Simulation summary

At the r2SCAN+U fit to orders level, FeLiNi2O4 in Cmmm (transition: Curie) shows a Curie–Weiss temperature ΘCW from exchange parameters fitted to magnetic orderings of 8 K.